amorphous InGaZnO₄ generated with a cooling rate of 270 K/ps, O atom (neighbours Zn at 1.92 Å (which has 4 O), Zn at 1.95 Å (4 O), Zn at 1.99 Å (4 O), Zn at 2.03 Å (4 O); 3.13 Å from the defect) at an O vacancy (charge +2; the missing O was bonded to 2 In and 2 Zn; nearest metals In at 2.2 Å, In at 2.4 Å, Zn at 2.7 Å, Zn at 2.9 Å and Zn at 3.1 Å), 1 eV broadening, energy scale calibrated to ZnO's measured peak
functional: r2SCAN with half a core hole
remark: not checked against measurements; a learned potential made the glass
maximum cross-section σ_max of the 1st of 2 O K-edge absorption peaks: 1.78 Mb
O K-edge XANES peak height (absolute cross section, 2nd of 2 peaks): 0.55 Mb